First-principles data

InPb$_{2}$Rh$_{3}$ (space group Cmmm, #65) by DFT-PBEsol => mass per unit volume 13.10 g/cm3, energy relative to competing phases 142 meV per atom, N(E$_{F}$) 0.82 per eV per atom
Al$_{2}$LiN$_{3}$Sr (space group P6$_{3}$/mmc, #194) by DFT (r2SCAN) => mass per unit volume 3.84 g/cm3, energy relative to competing phases 246 meV per atom, cohesive energy (E$_{coh}$) 4.60 eV atom⁻¹
Cu$_{5}$Sn$_{4}$ (space group P1, #1) by DFT (r2SCAN) => mass per unit volume 8.30 g/cm3, energy relative to competing phases 43 meV per atom, cohesive energy (E$_{coh}$) 3.57 eV atom⁻¹, N(E$_{F}$) 0.34 per eV per atom
CsGe$_{3}$Pt$_{4}$ (space group P4/mmm, #123) by r2SCAN+rVV10 => mass per unit volume 10.96 g/cm3, energy relative to competing phases 17 meV per atom, cohesive energy (E$_{coh}$) 5.12 eV atom⁻¹, N(E$_{F}$) 0.46 per eV per atom
NaAl7Ge (space group P4/nmm) by r2SCAN+rVV10 => mass per unit volume 3.01 g/cm3, energy relative to competing phases 37 meV per atom, cohesive energy (E$_{coh}$) 3.54 eV atom⁻¹, N(E$_{F}$) 0.31 per eV per atom
Mo$_{4}$N$_{3}$ (space group I4/mmm, #139) by DFT-PBEsol => mass per unit volume 9.40 g/cm3, energy relative to competing phases 202 meV per atom, N(E$_{F}$) 0.96 per eV per atom
FeGa$_{2}$Ni$_{5}$ (space group P4/mmm, #123) by DFT (r2SCAN) => mass per unit volume 8.98 g/cm3, energy relative to competing phases 18 meV per atom, cohesive energy (E$_{coh}$) 4.46 eV atom⁻¹, N(E$_{F}$) 0.49 per eV per atom
Ca$_{2}$PbSnTe$_{4}$ (space group R-3m, #166) by r2SCAN+rVV10 => mass per unit volume 5.79 g/cm3, energy relative to competing phases 39 meV per atom, cohesive energy (E$_{coh}$) 3.74 eV atom⁻¹
Al$_{14}$V (space group P4$_{2}$/mnm, #136) by DFT (r2SCAN) => mass per unit volume 2.99 g/cm3, energy relative to competing phases 93 meV per atom, cohesive energy (E$_{coh}$) 3.66 eV atom⁻¹, N(E$_{F}$) 0.42 per eV per atom
GaNbO$_{6}$Sr$_{2}$ (space group I4/m, #87) by DFT (r2SCAN) => mass per unit volume 5.88 g/cm3, energy relative to competing phases -28 meV per atom, cohesive energy (E$_{coh}$) 5.97 eV atom⁻¹
As$_{5}$Si$_{3}$Ti$_{4}$ (space group P-42m, #111) by DFT (r2SCAN) => mass per unit volume 5.66 g/cm3, energy relative to competing phases 55 meV per atom, cohesive energy (E$_{coh}$) 4.60 eV atom⁻¹, N(E$_{F}$) 0.30 per eV per atom
Li2Pd3Be2 (space group I4/mmm) by DFT (r2SCAN) => mass per unit volume 6.58 g/cm3, energy relative to competing phases 10 meV per atom, cohesive energy (E$_{coh}$) 3.78 eV atom⁻¹, N(E$_{F}$) 0.18 per eV per atom
BiSe2 (space group P-3m1) by DFT-PBEsol => mass per unit volume 7.82 g/cm3, energy relative to competing phases 137 meV per atom, N(E$_{F}$) 0.59 per eV per atom
As$_{3}$Pt$_{10}$Te$_{17}$ (space group Cm, #8), no spin by DFT (r2SCAN) => mass per unit volume 9.68 g/cm3, cohesive energy (E$_{coh}$) 3.87 eV atom⁻¹, N(E$_{F}$) 0.211 per eV per atom
Ca$_{3}$CsGe$_{4}$ (space group Pmmn, #59) by DFT (r2SCAN) => mass per unit volume 4.02 g/cm3, energy relative to competing phases 42 meV per atom, cohesive energy (E$_{coh}$) 3.41 eV atom⁻¹, N(E$_{F}$) 0.24 per eV per atom
F$_{6}$KLiNaTl (space group P2$_{1}$, #4) by DFT (r2SCAN) => mass per unit volume 4.35 g/cm3, energy relative to competing phases 50 meV per atom, cohesive energy (E$_{coh}$) 3.72 eV atom⁻¹
Al$_{4}$Ni$_{5}$Se$_{12}$ (space group P2/m, #10) by r2SCAN+rVV10 => mass per unit volume 5.20 g/cm3, cohesive energy (E$_{coh}$) 4.04 eV atom⁻¹, N(E$_{F}$) 0.155 per eV per atom
AgCd3O4 (space group Pm-3m) by DFT (r2SCAN) => mass per unit volume 8.22 g/cm3, energy relative to competing phases 21 meV per atom, cohesive energy (E$_{coh}$) 3.14 eV atom⁻¹, N(E$_{F}$) 0.17 per eV per atom
Ac$_{2}$BaTe$_{4}$ (space group I-42d, #122) by r2SCAN+rVV10 => mass per unit volume 7.13 g/cm3, energy relative to competing phases -32 meV per atom, cohesive energy (E$_{coh}$) 4.83 eV atom⁻¹
Ba$_{4}$Nb$_{11}$O$_{22}$Rb$_{2}$ (space group I4/mmm, #139) by DFT (r2SCAN) => mass per unit volume 6.35 g/cm3, energy relative to competing phases 9 meV per atom, cohesive energy (E$_{coh}$) 6.44 eV atom⁻¹, N(E$_{F}$) 0.17 per eV per atom
calcium ferrite-type In$_{2}$O$_{4}$Sr by DFT (r2SCAN) => mass per unit volume 6.81 g/cm3, energy relative to competing phases -65 meV per atom, cohesive energy (E$_{coh}$) 4.81 eV atom⁻¹
Er$_{2}$RhSi$_{3}$ (space group Fmmm, #69) by r2SCAN+rVV10 => mass per unit volume 7.77 g/cm3, energy relative to competing phases 13 meV per atom, N(E$_{F}$) 0.23 per eV per atom
CoSi$_{3}$Tb (space group I4mm, #107) by DFT (r2SCAN) => mass per unit volume 6.48 g/cm3, energy relative to competing phases -6 meV per atom, N(E$_{F}$) 0.29 per eV per atom
C$_{2}$CsO$_{4}$Rb (space group Pmc2$_{1}$, #26) by r2SCAN+rVV10 => mass per unit volume 3.77 g/cm3, energy relative to competing phases 36 meV per atom, cohesive energy (E$_{coh}$) 5.25 eV atom⁻¹
La$_{2}$MnO$_{4}$ (space group I4/mmm, #139) by DFT (r2SCAN) => mass per unit volume 6.71 g/cm3, cohesive energy (E$_{coh}$) 6.30 eV atom⁻¹, N(E$_{F}$) 0.123 per eV per atom
Na$_{2}$O$_{3}$Se$_{2}$Si$_{2}$ (space group P321, #150) by DFT (r2SCAN) => mass per unit volume 2.65 g/cm3, energy relative to competing phases 39 meV per atom, cohesive energy (E$_{coh}$) 4.83 eV atom⁻¹
La2Zn2O5 (space group Ima2) by DFT (r2SCAN) => mass per unit volume 6.55 g/cm3, energy relative to competing phases 53 meV per atom, cohesive energy (E$_{coh}$) 5.50 eV atom⁻¹
Ag$_{4}$Cd$_{7}$CuIIn$_{4}$Se$_{15}$ (space group P1, #1) by HSEsol => mass per unit volume 5.76 g/cm3, energy relative to competing phases 26 meV per atom
Cu$_{3}$NbPo$_{4}$ (space group P-43m, #215) by DFT (r2SCAN) => mass per unit volume 8.20 g/cm3, cohesive energy (E$_{coh}$) 3.46 eV atom⁻¹
IrOs$_{3}$ (space group P6$_{3}$/mmc, #194) by DFT (r2SCAN) => mass per unit volume 22.56 g/cm3, energy relative to competing phases -3 meV per atom, cohesive energy (E$_{coh}$) 7.88 eV atom⁻¹, N(E$_{F}$) 0.60 per eV per atom
Cs$_{3}$Mo$_{2}$O$_{8}$ (space group C2/c, #15) by r2SCAN+U => mass per unit volume 4.28 g/cm3, energy relative to competing phases 74 meV per atom
O$_{12}$Pb$_{3}$Y$_{4}$ (space group P-1, #2) by DFT (r2SCAN) => mass per unit volume 7.32 g/cm3, energy relative to competing phases -18 meV per atom, cohesive energy (E$_{coh}$) 5.65 eV atom⁻¹